{"compound": "tetragonal HfAg", "space_group": "P4/nmm, No. 129", "system": "(001) facet, 19.6 Å film", "method": "r2SCAN", "work function [eV]": 4.30}
{"compound": "IrRh2In4", "space_group": "R-3m", "system": "(10-11) surface, 3.8 Å film", "method": "PBEsol", "D(E) averaged from about 0.2 eV below to about 0.2 eV above EF [states/eV per atom]": 0.707}
{"compound": "TiRh2Pd", "space_group": "P4/mmm", "system": "neutral Ti-on-Pd antisite, 32-atom cell", "method": "HISS", "D(E) averaged from about 0.4 eV below to about 0.4 eV above EF [states/eV per atom]": 0.533}
{"compound": "wolframite indium tantalate", "space_group": "P2/c, No. 13", "system": "Hg_In, 1 in 8", "method": "r²SCAN+D3(BJ)", "total spin magnetic moment of the cell [Bohr magnetons]": 1, "maximum site-projected spin moment [Bohr magnetons]": 0.236}